First-principles data

PtNi6Sn in P-6m2, neutral O interstitial, 24-atom cell
functional: r2SCAN+rVV10
near-Fermi-level density of states (DOS, window half-width ≈ 0.4 eV): 1.028 states/eV per atom
near-E$_{F}$ spin polarization: -43.85 %
total spin magnetic moment of the cell: 8.659 μ_B
highest spin magnetic moment among all atomic sites: 0.550 μ_B

IrPt in #129, point defect $\mathrm{Cu_{Ir}}$, 1 in 16
functional: PBEsol
remark: doubtful: the average over energy may be far from the value at the Fermi level itself, and can even change the other way
near-Fermi-level density of states (DOS, window half-width ≈ 0.4 eV): 1.107 states/eV per atom

Pt$_{5}$Se$_{6}$Te$_{4}$ in #2, point defect $\mathrm{Br_{Se}}$ (site 2 of 3), 1 in 12
functional: r2SCAN+rVV10
near-Fermi-level density of states (DOS, window half-width ≈ 0.4 eV): 0.356 states/eV per atom

VMo$_{7}$ in #123, point defect $\mathrm{W_{Mo}}$ (site 2 of 4), 1 in 28
functional: BEEF-vdW
near-Fermi-level density of states (DOS, window half-width ≈ 0.4 eV): 0.572 states/eV per atom

YTaN$_{2}$ in #166
functional: HISS
near-Fermi-level density of states (DOS, window half-width ≈ 0.4 eV): 0.264 states/eV per atom

PtSn$_{2}$ in #14
functional: HSE06
near-Fermi-level density of states (DOS, window half-width ≈ 0.4 eV): 0.359 states/eV per atom

NiAu$_{2}$In in #123, point defect $\mathrm{Cu_{Au}}$, 1 in 16
functional: HSE06
near-Fermi-level density of states (DOS, window half-width ≈ 0.4 eV): 0.349 states/eV per atom

GeSi4C4Sn in Cm, Bi substituting for Ge, 1 in 5
functional: r2SCAN+SOC
near-Fermi-level density of states (DOS, window half-width ≈ 0.4 eV): 0.123 states/eV per atom

SnPd$_{7}$Te$_{8}$ in #8, far pair
functional: rev-vdW-DF2
near-Fermi-level density of states (DOS, window half-width ≈ 0.4 eV): 0.552 states/eV per atom

Cu2Cr3TaS8 in R-3m
functional: r2SCAN
remark: not the ground state
near-Fermi-level density of states (DOS, window half-width ≈ 0.4 eV): 0.124 states/eV per atom
near-E$_{F}$ spin polarization: 25.98 %
highest spin magnetic moment among all atomic sites: 2.873 μ_B

A15 Nb3Pt in Pm-3n
functional: PBEsol
near-Fermi-level density of states (DOS, window half-width ≈ 0.4 eV): 1.094 states/eV per atom

Ga$_{2}$Al$_{2}$N$_{3}$P in #160, point defect $\mathrm{Sc_{Al}}$ (3-fold site), 1 in 8
functional: PBEsol
near-Fermi-level density of states (DOS, window half-width ≈ 0.4 eV): 0.114 states/eV per atom

IrPd3Al4 in R3
functional: OFR2
near-Fermi-level density of states (DOS, window half-width ≈ 0.4 eV): 0.385 states/eV per atom

Nb$_{3}$W$_{3}$Mo in #8
functional: HSE06
near-Fermi-level density of states (DOS, window half-width ≈ 0.4 eV): 0.521 states/eV per atom

Ti$_{4}$Ni$_{2}$O in #227, point defect $\mathrm{F_{O}}$, 1 in 4
functional: PBEsol
near-Fermi-level density of states (DOS, window half-width ≈ 0.4 eV): 1.109 states/eV per atom
near-E$_{F}$ spin polarization: 4.08 %
total spin magnetic moment of the cell: 3.252 μ_B
highest spin magnetic moment among all atomic sites: 0.130 μ_B

ScHf$_{2}$Ir$_{9}$ in #123, neutral point defect $\mathrm{Va_{Ir}}$ (site 1 of 4), 24-atom cell
functional: PBEsol
near-Fermi-level density of states (DOS, window half-width ≈ 0.4 eV): 0.844 states/eV per atom